Calculated properties

crystal & system & method & remark & result \\
\hline
H diffusion in bulk Ru & - & r2SCAN meta-GGA & this method missed its lab check & migration barrier of the interstitial H 0.52 eV \\
H diffusion along the coincidence interface of Ru(0001) with Ti-terminated TiN(111) & 16:13 surface unit cells, twist angle 13.9°, in-plane strain in TiN of 0.3% and 0.3% & RPBE & the same calculation in r2SCAN missed its lab check; an idealized interface & Em(H_i) along [2-1-10] 0.61 eV; Em(H_i) along [01-10] 0.61 eV \\
H diffusion along the Σ9 (114)[1-10] symmetric tilt grain boundary in bcc Mo & - & DFT (PBEsol) & the same calculation in r2SCAN missed its lab check & Em(H_i) along [1-10] 0.31 eV; Em(H_i) along [22-1] 1.05 eV \\
H diffusion along the Σ5 (310)[001] symmetric tilt grain boundary in fcc Rh & - & r2SCAN meta-GGA & this method missed its lab check & Em(H_i) along [001] 0.16 eV; Em(H_i) along [1-30] 0.10 eV \\
H migration in bulk fcc Ag & - & r2SCAN meta-GGA & this method missed its lab check & migration barrier of the interstitial H 0.18 eV \\